Calculated properties

With DFT-PBE, we obtain for monoclinic lithium niobate in C2/m a minimum pair distance r_min around Nb sites of 1.948 angstrom.

Calculations on orthorhombic niobium pentoxide in Pbam with DFT-PBE (remark: doubtful) yield a minimum pair distance r_min around Nb sites of 1.782 angstrom.

With DFT-r2SCAN, we obtain for Na2TaNbO6 in Fm-3m (at 12 GPa) (remark: doubtful) a minimum pair distance r_min around Nb sites of 1.938 angstrom.